{"compound": "Y4GaS3", "space_group": "I4/mmm, #139", "method": "r2SCAN meta-GGA", "volume [Å³ per atom]": 22.4}
{"compound": "YIrIn4Ga", "space_group": "P4/mmm, #123", "method": "r2SCAN meta-GGA", "mean Bader charge (Y) [e]": 1.50, "mean Bader charge (Ir) [e]": -1.38, "mean Bader charge (In) [e]": 0.13, "mean Bader charge (Ga) [e]": -0.65}